Relaxed structures from a DFT study of an O vacancy near the interface of HfSiO4 on Si(001)

They can include metastable forms and reference structures, such as a clean host or a free molecule. Learned potentials proposed many of the starting structures, and made any amorphous part.

A reaction's end (H5Hf19O87Si123, charge +1), relaxed in r2SCAN:
234
Lattice="10.8885 0 0 0 10.8885 0 -1.2979 0.0441 32.6726" pbc="T T T"
O 9.228 1.448 0.136
O 1.202 3.954 0.057
O 3.571 6.829 0.055
Si 4.806 5.789 0.444
Si 0.244 5.234 0.465
Si 5.625 10.268 0.461
Si 8.092 2.518 0.645
Si 7.423 8.664 0.622
Si 10.336 0.364 0.675
Si 2.276 2.899 0.742
Si 2.542 7.945 0.726
Si 9.322 4.194 1.738
Si 6.476 1.254 1.778
Si 6.442 6.886 1.792
Si 3.835 4.162 1.907
Si 3.839 9.542 1.857
Si 9.186 9.581 1.875
Si 1.036 1.42 2.031
Si 1.099 6.742 2.062
Si 7.881 5.502 3.09
Si 2.459 0.009 3.228
Si 5.183 2.7 3.157
Si 10.551 8.186 3.222
Si 7.856 0.034 3.281
Si 10.578 2.851 3.287
Si 5.121 8.161 3.283
Si 2.5 5.441 3.387
Si 6.56 4.096 4.502
Si 3.801 1.393 4.579
Si 9.225 1.432 4.603
Si 9.187 6.827 4.567
Si 1.078 9.533 4.57
Si 6.5 9.54 4.623
Si 1.077 4.108 4.684
Si 3.821 6.836 4.7
Si 10.612 0.039 5.921
Si 5.215 5.436 5.946
Si 5.143 0.031 5.96
Si 2.44 2.717 5.985
Si 7.876 2.775 5.955
Si 10.572 5.495 5.96
Si 2.421 8.204 5.988
Si 7.861 8.175 5.969
Si 1.075 1.361 7.341
Si 6.518 1.396 7.302
Si 3.822 4.098 7.302
Si 9.239 4.118 7.336
Si 1.053 6.839 7.321
Si 3.79 9.564 7.345
Si 9.251 9.556 7.284
Si 6.53 6.803 7.351
Si 7.883 0.018 8.642
Si 2.442 5.468 8.642
Si 2.433 0.018 8.72
Si -0.286 2.742 8.688
Si 5.171 2.749 8.67
Si 7.892 5.459 8.723
Si -0.292 8.204 8.669
Si 5.153 8.18 8.694
Si 3.828 1.398 10.037
Si 9.217 1.369 10.029
Si 1.107 4.112 10.025
Si 3.773 6.814 10.045
Si 9.258 6.849 10.049
Si 6.546 9.547 10.036
Si 6.512 4.09 10.068
Si 1.066 9.525 10.06
Si 5.19 0.034 11.388
Si 7.851 2.697 11.421
Si 2.494 2.776 11.387
Si -0.25 5.486 11.377
Si 5.144 5.467 11.409
Si 2.422 8.164 11.433
Si 7.893 8.187 11.424
Si -0.317 10.888 11.379
Si 1.105 1.37 12.633
Si 9.249 4.109 12.666
Si 3.836 9.552 12.72
Si 3.834 4.114 12.827
Si 1.072 6.804 12.83
Si 6.504 6.823 12.765
Si 9.238 9.551 12.809
Si 6.496 1.349 12.853
Si -0.233 2.743 13.931
Si 2.444 0.034 14.007
Si 7.862 5.395 14.051
Si 5.179 8.24 14.135
Si 5.157 2.738 14.243
Si 2.473 5.469 14.2
Si -0.315 8.17 14.181
Si 7.857 10.855 14.221
Si 9.332 1.431 15.316
Si 1.056 4.026 15.408
Si 1.164 9.562 15.419
Si 3.673 1.369 15.509
Si 9.097 6.812 15.451
Si 3.877 6.857 15.536
Si 6.606 4.065 15.581
Si 6.528 9.482 15.69
Si -0.102 0.195 16.64
Si -0.496 5.274 16.589
Si 5.631 5.865 16.723
Si 8.358 2.956 16.797
Si 2.76 8.5 16.808
Si 4.909 10.783 16.826
Si 2.026 2.45 16.877
Si 7.326 7.533 16.898
O 9.369 4.176 17.271
O 0.919 1.283 17.432
O 3.857 9.63 17.549
O 0.334 6.119 17.702
H 10.01 10.341 17.663
O 5.385 0.817 18.108
O 8.194 2.05 18.134
H 5.246 5.515 18.113
O 2.117 8.135 18.273
O 2.393 3.014 18.357
O 7.628 7.529 18.519
Hf 0.606 7.136 19.304
O 3.178 0.645 19.606
Si 4.806 1.004 19.602
O 9.934 8.532 19.75
Hf 3.23 9.396 19.823
O -0.336 0.465 19.885
Hf 8.835 1.75 19.943
Hf 1.542 2.08 19.92
O 9.803 5.848 20.039
O 4.17 7.717 20.102
O 5.106 2.447 20.24
O -0.141 3.2 20.208
O 4.326 5.037 20.241
O 1.301 9.251 20.262
O 7.555 0.415 20.388
O 1.946 6.255 20.375
Hf 8.247 7.281 20.37
Si -0.211 9.82 20.462
O 5.239 10.536 20.455
O 8.329 3.593 20.586
Si 3.528 6.361 20.75
Si 9.727 4.37 20.783
Si 4.233 3.613 21.003
O 2.694 3.149 21.064
O 7.632 8.997 21.283
Si 6.625 10.352 21.46
O 7.019 6.252 21.669
O 1.477 0.904 21.855
O 3.221 9.734 22.022
O -0.559 9.836 22.036
O 9.987 4.721 22.349
O 3.666 6.549 22.334
O 9.292 7.35 22.363
O 4.855 3.912 22.503
O 9.331 1.591 22.564
O 5.752 9.225 22.591
Si 2.764 0.27 22.696
O 6.862 0.548 22.7
O 3.895 1.36 22.902
Hf -0.044 0.364 23.192
Hf 7.366 8.016 23.2
Si 7.851 1.668 23.302
Hf 6.48 5.098 23.34
Si 9.65 6.03 23.251
Hf 4.134 8.195 23.316
O 7.193 3.128 23.409
O 5.751 7.001 23.943
O 2.093 8.018 24.028
O 8.224 5.895 24.059
O 1.942 10.858 24.083
Hf 4.558 2.719 24.21
O 0.024 6.212 24.218
O 7.854 9.248 24.612
H 8.257 1.202 24.679
Si 1.32 6.869 24.898
O -0.344 10.279 24.893
O 5.617 1.313 25.054
O 5.569 4.416 25.193
O 4.027 9.22 25.159
O 2.97 3.16 25.304
O 2.42 5.731 25.27
Hf 1.838 9.466 25.743
Hf 8.824 10.302 25.892
Si 2.498 4.418 26.218
O 0.902 7.785 26.171
Si 5.881 1.106 26.612
Si 4.553 9.266 26.698
O 7.426 0.674 26.935
O 9.789 1.197 26.917
O 1.034 4.303 26.935
O 5.67 8.162 27.078
O 5.06 10.726 27.126
Hf 5.681 4.439 27.241
O 1.172 10.674 27.155
O 5.632 2.504 27.337
O 8.967 9.08 27.383
O 3.559 4.605 27.46
O 3.144 9.112 27.474
O 7.602 4.74 27.745
Si 0.183 0.811 27.785
O 1.104 2.04 28.374
Si 5.786 7.653 28.643
Hf 8.388 1.14 28.705
O 5.157 6.156 28.656
Hf 0.573 4.119 28.785
O 9.535 3.213 28.886
Si 8.464 8.873 28.913
O 3.508 0.868 29.039
Si 8.621 4.616 28.997
O 7.368 7.673 29.032
O -0.605 0.31 29.143
O -0.945 5.619 29.068
O 7.841 10.271 29.42
Si 2.281 1.716 29.563
O 5.232 3.821 29.554
O 1.6 5.735 29.641
O 4.886 8.593 29.574
Hf 3.652 5.052 29.72
Hf 3.343 9.818 29.702
O 7.143 2.078 29.819
O -1.089 8.518 29.814
O 2.375 3.324 29.889
O 1.617 8.808 29.92
O 7.702 4.56 30.34
Hf 0.173 7.029 30.426
Si 6.521 3.415 30.454
O 1.553 0.69 30.593
Hf 0.176 10.119 30.732
O 3.958 5.395 31.597
O 3.843 10.299 31.573
O -0.96 6.115 31.73
H 6.542 8.309 31.921
O 6.085 3.214 31.984
O -1.08 10.82 32.009
O 0.395 8.455 32.056
H 1.688 2.246 32.323

A reaction's end (H5Hf19O87Si123, charge +1), relaxed in r2SCAN:
234
Lattice="10.8885 0 0 0 10.8885 0 -1.2979 0.0441 32.6726" pbc="T T T"
O 1.205 3.955 0.04
O 3.583 6.826 0.043
O 9.236 1.441 0.1
Si 0.241 5.232 0.441
Si 4.814 5.783 0.427
Si 5.625 10.258 0.431
Si 8.092 2.509 0.599
Si 7.427 8.659 0.608
Si 10.342 0.361 0.657
Si 2.276 2.898 0.729
Si 2.542 7.938 0.696
Si 9.316 4.187 1.711
Si 6.478 1.25 1.751
Si 6.447 6.881 1.779
Si 3.835 9.54 1.832
Si 3.839 4.159 1.893
Si 9.188 9.582 1.861
Si 1.035 1.421 2.02
Si 1.098 6.74 2.038
Si 5.189 2.695 3.142
Si 7.884 5.496 3.078
Si 2.461 0.006 3.215
Si 10.555 8.184 3.209
Si 7.856 0.035 3.266
Si 10.573 2.851 3.272
Si 5.119 8.16 3.266
Si 2.5 5.441 3.37
Si 6.564 4.092 4.494
Si 3.805 1.39 4.568
Si 9.225 1.43 4.595
Si 9.192 6.823 4.557
Si 1.082 9.53 4.563
Si 6.5 9.539 4.609
Si 1.077 4.107 4.671
Si 3.822 6.834 4.689
Si 10.615 0.037 5.916
Si 5.217 5.434 5.94
Si 5.147 0.028 5.955
Si 2.443 2.716 5.975
Si 7.88 2.773 5.953
Si 10.578 5.493 5.957
Si 2.426 8.201 5.985
Si 7.864 8.174 5.959
Si 1.079 1.36 7.338
Si 6.521 1.392 7.303
Si 3.825 4.095 7.3
Si 9.245 4.116 7.336
Si 1.06 6.835 7.324
Si 6.535 6.802 7.348
Si 3.795 9.56 7.345
Si 9.254 9.553 7.282
Si 7.887 0.016 8.648
Si 2.438 0.017 8.721
Si -0.279 2.741 8.693
Si 5.175 2.747 8.672
Si 2.45 5.462 8.65
Si 7.898 5.459 8.724
Si -0.287 8.203 8.671
Si 5.16 8.178 8.698
Si 3.833 1.395 10.043
Si 9.222 1.368 10.037
Si 1.115 4.106 10.039
Si 6.552 9.544 10.048
Si 6.519 4.088 10.072
Si 3.784 6.81 10.055
Si 9.265 6.847 10.056
Si 1.07 9.526 10.066
Si 5.194 0.033 11.399
Si 7.858 2.7 11.432
Si 2.501 2.764 11.407
Si -0.243 5.485 11.389
Si 5.157 5.462 11.423
Si 2.428 8.162 11.439
Si 7.905 8.185 11.439
Si -0.31 10.89 11.393
Si 1.109 1.363 12.664
Si 9.259 4.109 12.685
Si 3.837 9.55 12.731
Si 3.846 4.106 12.843
Si 1.081 6.805 12.845
Si 6.524 6.815 12.783
Si 9.25 9.552 12.828
Si 6.503 1.351 12.865
Si -0.223 2.751 13.96
Si 2.441 10.899 14.04
Si 7.885 5.394 14.086
Si 5.188 8.235 14.135
Si 2.483 5.464 14.212
Si -0.299 8.174 14.207
Si 7.869 10.866 14.236
Si 5.169 2.734 14.269
Si 9.341 1.44 15.345
Si 1.066 4.041 15.443
Si 3.666 1.361 15.524
Si 3.896 6.848 15.541
Si 9.128 6.817 15.489
Si 1.174 9.539 15.487
Si 6.629 4.057 15.613
Si 6.531 9.48 15.684
Si -0.103 0.197 16.672
Si -0.458 5.301 16.66
Si 5.651 5.867 16.735
Si 8.388 2.966 16.846
Si 4.9 10.759 16.819
Si 2.028 2.453 16.905
Si 7.336 7.548 16.903
Si 2.78 8.444 16.869
O 9.389 4.202 17.304
O 0.915 1.291 17.459
O 3.871 9.601 17.584
H 9.995 10.345 17.685
O 0.363 6.12 17.809
O 5.379 0.806 18.087
H 5.256 5.544 18.13
O 8.24 2.076 18.183
O 2.388 3.025 18.382
O 2.247 8.011 18.37
O 7.619 7.575 18.532
Hf 0.653 7.121 19.43
O 3.153 0.646 19.603
Si 4.786 0.993 19.569
O 9.96 8.52 19.786
O -0.359 0.463 19.88
Hf 1.506 2.097 19.945
Hf 3.251 9.403 19.85
Hf 8.81 1.762 20.039
O 9.807 5.89 20.109
O 5.109 2.436 20.188
O -0.135 3.258 20.236
O 1.308 9.273 20.222
O 7.455 0.449 20.32
O 4.331 5.028 20.297
Hf 8.231 7.332 20.379
O 4.149 7.757 20.43
O 5.192 10.522 20.434
Si -0.203 9.838 20.474
O 8.301 3.651 20.585
O 1.969 6.307 20.645
Si 9.704 4.393 20.819
Si 3.572 6.315 20.928
Si 4.256 3.562 21.002
O 2.709 3.147 21.078
O 7.653 9.069 21.287
Si 6.603 10.392 21.433
O 6.856 6.43 21.643
O 1.403 0.967 21.872
O 3.161 9.808 22.04
O -0.51 9.808 22.059
O 9.364 1.564 22.269
O 9.927 4.723 22.4
O 9.204 7.353 22.401
O 4.982 3.788 22.482
O 3.986 6.344 22.52
O 5.72 9.282 22.559
Si 2.692 0.35 22.699
O 6.905 0.555 22.683
O 3.857 1.404 22.885
Hf 7.351 8.131 23.208
Hf -0.114 0.337 23.263
Hf 6.047 5.452 23.263
Si 9.495 6.013 23.288
Hf 4.067 8.296 23.279
Si 8.146 1.329 23.402
O 7.434 2.831 23.755
O 2.043 7.945 23.924
O 8.003 5.84 23.973
O 5.702 7.239 24.081
O 1.896 10.908 24.09
Hf 4.602 2.659 24.247
O -0.156 6.255 24.292
H 7.923 3.34 24.413
O 7.812 9.261 24.672
Si 1.252 6.829 24.842
O -0.249 10.089 24.943
O 5.526 1.137 25.027
O 5.54 4.447 25.113
O 2.317 5.634 25.131
O 3.965 9.244 25.123
O 2.989 3.117 25.3
Hf 1.764 9.46 25.723
Hf 8.87 10.407 25.797
Si 2.47 4.393 26.164
O 0.97 7.72 26.164
Si 5.859 1.061 26.583
Si 4.529 9.238 26.664
O 7.447 0.801 26.86
O -1.05 1.227 26.882
O 1.02 4.273 26.91
O 5.595 8.073 27.008
O 5.507 2.503 27.189
Hf 5.644 4.439 27.201
O 5.157 10.634 27.165
O 1.198 10.67 27.172
O 3.535 4.671 27.391
O 8.964 9.218 27.359
O 3.131 9.124 27.453
O 7.583 4.683 27.685
Si 0.202 0.814 27.777
O 1.118 2.044 28.367
Si 5.78 7.636 28.588
Hf 8.396 1.142 28.657
O 5.184 6.125 28.651
Hf 0.565 4.114 28.763
O 9.53 3.204 28.864
Si 8.603 4.599 28.948
O 7.369 7.703 28.937
Si 8.455 8.919 28.864
O 3.523 0.872 29.017
O -0.969 5.611 29.02
O -0.602 0.323 29.128
O 7.82 10.299 29.412
Si 2.298 1.719 29.549
O 5.196 3.794 29.491
O 4.88 8.568 29.528
O 1.582 5.735 29.616
O 7.114 2.086 29.72
Hf 3.639 5.064 29.698
Hf 3.348 9.81 29.66
O -1.105 8.53 29.775
O 2.383 3.332 29.869
O 1.614 8.812 29.888
O 7.667 4.56 30.28
Si 6.494 3.406 30.391
Hf 0.141 7.032 30.387
O 1.566 0.69 30.573
Hf 0.184 10.121 30.705
O 3.853 10.28 31.54
O 3.96 5.389 31.573
O -0.973 6.102 31.696
O 6.085 3.186 31.927
H 6.549 8.3 31.908
O 0.395 8.435 32.019
O -1.058 10.808 32.003
H 1.686 2.242 32.31

A reaction's end (H5Hf19O87Si123, charge +1), relaxed in HSE06:
234
Lattice="10.8885 0 0 0 10.8885 0 -1.2979 0.0441 32.6726" pbc="T T T"
O 1.192 3.949 0.099
O 3.576 6.824 0.089
O 9.236 1.44 0.163
Si 0.24 5.231 0.492
Si 4.807 5.782 0.462
Si 5.623 10.264 0.49
Si 10.338 0.356 0.702
Si 8.099 2.51 0.657
Si 2.543 7.938 0.744
Si 7.418 8.665 0.657
Si 2.27 2.897 0.771
Si 6.479 1.251 1.795
Si 9.32 4.189 1.758
Si 6.44 6.88 1.812
Si 3.835 4.16 1.927
Si 3.837 9.535 1.878
Si 9.182 9.582 1.903
Si 1.034 1.416 2.057
Si 1.096 6.741 2.081
Si 7.879 5.498 3.105
Si 2.46 0.004 3.246
Si 5.184 2.696 3.171
Si 10.55 8.184 3.241
Si 7.853 0.034 3.301
Si 10.575 2.849 3.304
Si 5.119 8.155 3.299
Si 2.499 5.44 3.403
Si 6.559 4.093 4.513
Si 3.802 1.391 4.59
Si 9.222 1.431 4.618
Si 9.185 6.823 4.579
Si 1.077 9.531 4.584
Si 6.497 9.537 4.634
Si 1.076 4.106 4.696
Si 3.818 6.833 4.714
Si 10.611 0.038 5.928
Si 5.142 0.028 5.968
Si 2.44 2.715 5.991
Si 7.874 2.775 5.965
Si 5.215 5.433 5.953
Si 10.571 5.493 5.968
Si 2.42 8.203 5.998
Si 7.859 8.172 5.976
Si 1.073 1.359 7.345
Si 6.516 1.395 7.306
Si 3.821 4.096 7.305
Si 9.238 4.117 7.341
Si 1.051 6.838 7.325
Si 3.787 9.563 7.35
Si 9.25 9.555 7.286
Si 6.529 6.801 7.355
Si 7.882 0.017 8.641
Si 2.442 5.467 8.64
Si 2.431 0.018 8.721
Si -0.287 2.741 8.688
Si 5.17 2.748 8.67
Si 7.891 5.458 8.724
Si -0.293 8.204 8.668
Si 5.151 8.179 8.693
Si 3.826 1.399 10.032
Si 9.215 1.368 10.025
Si 1.107 4.111 10.019
Si 3.771 6.814 10.04
Si 9.257 6.85 10.044
Si 6.545 9.547 10.03
Si 6.51 4.089 10.064
Si 1.063 9.524 10.057
Si 5.189 0.035 11.376
Si 7.849 2.696 11.413
Si 2.493 2.778 11.379
Si -0.25 5.486 11.364
Si 5.142 5.468 11.4
Si 2.421 8.164 11.425
Si 7.891 8.188 11.414
Si -0.319 10.889 11.372
Si 1.104 1.372 12.62
Si 9.248 4.111 12.65
Si 3.836 9.554 12.705
Si 6.492 1.348 12.84
Si 3.833 4.116 12.816
Si 1.071 6.802 12.816
Si 6.502 6.826 12.751
Si 9.234 9.551 12.797
Si -0.234 2.747 13.912
Si 2.448 0.037 13.988
Si 7.861 5.398 14.029
Si 5.18 8.242 14.118
Si 5.156 2.74 14.226
Si 2.473 5.471 14.186
Si -0.317 8.168 14.159
Si 7.849 10.853 14.205
Si 9.324 1.433 15.287
Si 1.055 4.029 15.39
Si 9.094 6.814 15.427
Si 1.164 9.56 15.387
Si 3.674 1.373 15.491
Si 3.878 6.863 15.516
Si 6.606 4.071 15.553
Si 6.522 9.479 15.675
Si -0.106 0.193 16.596
Si -0.5 5.278 16.563
Si 5.635 5.87 16.695
Si 8.354 2.961 16.765
Si 2.758 8.509 16.788
Si 4.904 10.786 16.813
Si 2.017 2.445 16.853
Si 7.33 7.534 16.88
O 9.366 4.177 17.233
O 0.915 1.274 17.376
O 3.848 9.639 17.53
H 10.015 10.343 17.628
O 0.316 6.123 17.683
O 5.377 0.814 18.099
O 8.187 2.066 18.108
H 5.245 5.509 18.079
O 2.112 8.145 18.249
O 2.371 2.997 18.338
O 7.641 7.528 18.497
Hf 0.611 7.139 19.279
O 3.185 0.653 19.605
Si 4.811 1.011 19.595
O 9.944 8.534 19.738
Hf 3.232 9.406 19.81
O -0.34 0.468 19.868
Hf 8.833 1.758 19.909
Hf 1.555 2.092 19.927
O 9.809 5.849 20.031
O 4.169 7.727 20.07
O 5.106 2.458 20.227
O -0.139 3.199 20.204
O 4.338 5.05 20.235
O 1.305 9.26 20.241
O 1.957 6.263 20.344
O 7.562 0.431 20.387
Hf 8.254 7.286 20.353
Si -0.206 9.826 20.448
O 5.248 10.551 20.45
O 8.343 3.593 20.578
Si 3.533 6.375 20.727
Si 9.736 4.373 20.776
Si 4.245 3.628 20.996
O 2.708 3.167 21.055
O 7.632 9.001 21.265
Si 6.635 10.36 21.452
O 7.037 6.261 21.665
O 1.485 0.913 21.851
O 3.229 9.744 22.016
O -0.551 9.847 22.017
O 9.996 4.73 22.338
O 3.665 6.582 22.307
O 9.296 7.356 22.349
O 4.864 3.921 22.496
O 9.339 1.597 22.618
O 5.762 9.231 22.582
Si 2.766 0.275 22.693
O 6.88 0.542 22.699
O 3.888 1.367 22.916
Hf -0.039 0.363 23.19
Si 9.658 6.04 23.236
Hf 7.373 8.022 23.185
Si 7.849 1.665 23.321
Hf 6.495 5.102 23.335
Hf 4.144 8.205 23.314
O 7.177 3.119 23.411
O 5.759 7.001 23.919
O 8.237 5.9 24.046
O 2.113 8.013 24.042
O 1.938 10.849 24.072
Hf 4.573 2.727 24.209
O 0.032 6.226 24.198
O 7.866 9.225 24.619
H 8.222 1.209 24.708
Si 1.321 6.87 24.897
O -0.36 10.297 24.887
O 5.618 1.318 25.062
O 5.584 4.424 25.191
O 4.031 9.222 25.168
O 2.99 3.172 25.305
O 2.407 5.728 25.281
Hf 1.845 9.465 25.744
Hf 8.817 10.29 25.897
Si 2.505 4.417 26.225
O 0.894 7.791 26.159
Si 5.883 1.108 26.616
Si 4.546 9.275 26.708
O 7.42 0.66 26.945
O 9.778 1.184 26.94
O 1.051 4.282 26.947
O 5.656 8.169 27.093
O 1.164 10.682 27.139
O 5.051 10.736 27.129
Hf 5.688 4.443 27.242
O 5.646 2.51 27.335
O 8.966 9.081 27.4
O 3.569 4.609 27.463
O 3.136 9.123 27.474
Si 0.178 0.8 27.796
O 7.607 4.74 27.754
O 1.095 2.027 28.394
Hf 8.389 1.131 28.712
O 5.155 6.155 28.664
Si 5.777 7.655 28.654
Hf 0.572 4.109 28.791
O 9.534 3.207 28.889
Si 8.463 8.871 28.926
Si 8.621 4.605 29.004
O 7.356 7.683 29.041
O 3.496 0.86 29.067
O -0.944 5.603 29.084
O -0.603 0.297 29.155
O 7.85 10.267 29.438
Si 2.269 1.707 29.581
O 5.237 3.824 29.569
O 4.872 8.586 29.584
Hf 3.653 5.043 29.734
O 1.593 5.722 29.657
Hf 3.341 9.818 29.737
O 7.146 2.076 29.819
O -1.094 8.505 29.831
O 2.369 3.316 29.892
O 1.612 8.816 29.938
O 7.705 4.55 30.345
Hf 0.162 7.014 30.444
Si 6.528 3.408 30.461
O 1.546 0.685 30.614
Hf 0.168 10.11 30.75
O 3.946 5.388 31.612
O 3.844 10.293 31.603
O -0.958 6.103 31.754
O 6.102 3.202 31.992
H 6.538 8.315 31.957
O -1.072 10.802 32.045
O 0.403 8.439 32.067
H 1.672 2.249 32.342

A reaction's end (H5Hf19O87Si123, charge +1), relaxed in HSE06:
234
Lattice="10.8885 0 0 0 10.8885 0 -1.2979 0.0441 32.6726" pbc="T T T"
O 1.193 3.98 0.07
O 3.565 6.861 0.063
O 9.229 1.47 0.155
Si 0.244 5.262 0.476
Si 4.799 5.825 0.462
Si 5.622 10.28 0.477
Si 7.416 8.682 0.649
Si 10.337 0.381 0.67
Si 8.101 2.537 0.677
Si 2.537 7.979 0.724
Si 2.266 2.929 0.76
Si 6.474 1.27 1.789
Si 9.328 4.216 1.76
Si 6.435 6.907 1.815
Si 3.831 4.189 1.917
Si 3.836 9.56 1.871
Si 9.186 9.604 1.883
Si 1.033 1.435 2.035
Si 1.097 6.772 2.065
Si 7.875 5.518 3.104
Si 2.455 0.026 3.236
Si 5.178 2.718 3.163
Si 10.545 8.205 3.231
Si 7.853 0.05 3.289
Si 10.577 2.863 3.298
Si 5.113 8.178 3.299
Si 2.494 5.465 3.394
Si 6.556 4.108 4.51
Si 3.797 1.409 4.584
Si 9.22 1.446 4.612
Si 9.182 6.843 4.574
Si 1.074 9.548 4.577
Si 6.497 9.555 4.63
Si 1.076 4.123 4.689
Si 3.814 6.851 4.712
Si 10.607 0.05 5.925
Si 5.138 0.044 5.963
Si 2.437 2.73 5.989
Si 7.87 2.787 5.962
Si 5.21 5.446 5.951
Si 10.566 5.505 5.962
Si 2.413 8.217 5.995
Si 7.855 8.186 5.974
Si 1.07 1.37 7.342
Si 6.512 1.405 7.306
Si 3.818 4.106 7.306
Si 9.235 4.128 7.339
Si 1.047 6.847 7.323
Si 3.785 9.575 7.347
Si 9.247 9.565 7.286
Si 6.525 6.811 7.354
Si 7.877 0.023 8.642
Si 2.435 5.474 8.64
Si 2.426 0.026 8.72
Si -0.292 2.748 8.687
Si 5.165 2.755 8.672
Si 7.885 5.465 8.724
Si -0.299 8.21 8.67
Si 5.146 8.186 8.692
Si 3.821 1.403 10.036
Si 9.212 1.373 10.025
Si 1.103 4.114 10.021
Si 3.767 6.818 10.04
Si 9.251 6.853 10.048
Si 6.541 9.55 10.033
Si 6.507 4.093 10.067
Si 1.06 9.529 10.058
Si 5.184 0.036 11.38
Si 7.844 2.696 11.417
Si 2.486 2.778 11.386
Si -0.257 5.484 11.368
Si 5.134 5.467 11.401
Si 2.416 8.164 11.427
Si 7.885 8.187 11.42
Si -0.324 10.891 11.374
Si 1.097 1.371 12.631
Si 9.245 4.105 12.657
Si 3.832 9.552 12.709
Si 6.489 1.346 12.847
Si 3.83 4.112 12.823
Si 1.067 6.798 12.817
Si 6.494 6.819 12.755
Si 9.229 9.554 12.8
Si -0.244 2.739 13.93
Si 2.444 0.032 13.996
Si 7.846 5.382 14.034
Si 5.173 8.236 14.123
Si 5.154 2.735 14.238
Si 2.464 5.462 14.191
Si -0.322 8.166 14.157
Si 7.847 10.852 14.215
Si 9.314 1.43 15.315
Si 1.054 4.017 15.404
Si 9.085 6.805 15.412
Si 1.16 9.55 15.392
Si 3.674 1.362 15.502
Si 3.869 6.854 15.518
Si 6.612 4.049 15.578
Si 6.521 9.469 15.678
Si -0.111 0.178 16.605
Si -0.508 5.277 16.555
Si 5.624 5.857 16.693
Si 8.36 2.943 16.827
Si 2.753 8.498 16.796
Si 4.902 10.765 16.822
Si 2.017 2.428 16.872
Si 7.325 7.514 16.873
O 9.36 4.188 17.24
O 0.916 1.253 17.381
O 3.849 9.616 17.527
H 10.012 10.314 17.628
O 0.302 6.156 17.652
O 5.371 0.774 18.119
H 5.231 5.512 18.082
O 8.223 2.067 18.173
O 2.11 8.144 18.26
O 2.375 2.968 18.357
O 7.641 7.483 18.489
Hf 0.602 7.123 19.276
O 3.168 0.611 19.622
Si 4.8 0.958 19.613
O 9.918 8.505 19.751
Hf 3.213 9.368 19.842
O -0.352 0.422 19.858
Hf 1.536 2.064 19.945
Hf 8.816 1.713 20.025
O 9.833 5.836 20.029
O 4.15 7.685 20.1
O 5.105 2.404 20.241
O -0.121 3.196 20.195
O 4.35 5.009 20.281
O 1.948 6.19 20.288
Hf 8.259 7.235 20.338
O 1.278 9.201 20.27
O 7.51 0.358 20.36
Si -0.227 9.795 20.462
O 5.208 10.493 20.48
O 8.343 3.616 20.57
Si 3.502 6.324 20.731
Si 9.749 4.356 20.77
Si 4.251 3.573 21.012
O 2.714 3.118 21.084
O 7.58 8.917 21.257
Si 6.621 10.307 21.458
O 7.078 6.163 21.682
O 1.405 0.893 21.864
O 3.17 9.704 22.043
O -0.59 9.812 22.034
O 9.319 1.574 22.267
O -0.852 4.713 22.334
O 3.552 6.546 22.313
O 9.286 7.317 22.367
O 4.905 3.821 22.515
O 5.723 9.156 22.597
Si 2.671 0.231 22.698
O 6.913 0.453 22.718
O 3.812 1.303 22.961
Hf 7.305 7.893 23.143
Hf -0.175 0.344 23.216
Si 9.672 6.006 23.244
Hf 6.6 4.918 23.334
Hf 4.122 8.131 23.322
Si 8.024 1.49 23.361
O 7.326 2.987 23.465
O 5.713 6.865 23.868
O 8.265 5.815 24.069
O 2.084 7.985 24.073
O 1.831 10.831 24.073
Hf 4.528 2.655 24.212
O 0.025 6.188 24.241
O 7.792 9.012 24.669
Si 1.312 6.836 24.933
O -0.364 10.145 24.925
O 5.602 1.28 25.081
O 5.616 4.331 25.197
O 3.985 9.242 25.162
O 2.97 3.134 25.345
O 2.409 5.695 25.296
Hf 1.789 9.447 25.711
Hf 8.716 10.301 25.665
Si 2.503 4.394 26.246
O 0.919 7.744 26.216
H -0.914 2.317 26.393
Si 5.926 1.116 26.622
Si 4.535 9.289 26.687
O -0.934 1.469 26.845
O 7.523 0.818 26.899
O 1.037 4.269 26.973
O 5.576 8.105 27.039
O 1.185 10.766 27.072
Hf 5.691 4.415 27.225
O 5.219 10.67 27.154
O 5.621 2.483 27.378
O 8.942 9.329 27.374
O 3.57 4.6 27.48
O 3.138 9.219 27.489
O 7.624 4.694 27.741
Si 0.286 0.891 27.794
O 1.18 2.088 28.418
Si 5.78 7.651 28.601
Hf 8.348 1.153 28.744
O 5.205 6.134 28.663
Hf 0.602 4.153 28.84
O 9.556 3.213 28.895
O 7.374 7.743 28.93
Si 8.462 8.95 28.865
O -0.611 0.354 29.035
Si 8.631 4.609 28.999
O 3.535 0.884 29.11
O -0.938 5.615 29.08
O 7.839 10.31 29.485
Si 2.323 1.746 29.635
O 5.24 3.824 29.594
O 4.88 8.566 29.558
Hf 3.688 5.074 29.747
O 1.607 5.765 29.66
Hf 3.36 9.814 29.711
O -1.091 8.55 29.764
O 7.148 2.088 29.87
O 1.604 8.851 29.908
O 2.401 3.354 29.955
O 7.717 4.568 30.34
Hf 0.162 7.062 30.426
Si 6.531 3.437 30.491
O 1.516 0.724 30.601
Hf 0.15 10.144 30.706
O 3.965 5.439 31.616
O 3.84 10.293 31.587
O -0.947 6.145 31.738
H 6.527 8.323 31.948
O 6.106 3.252 32.019
O 0.398 8.499 32.04
O -1.099 10.853 31.98
H 1.674 2.278 32.337
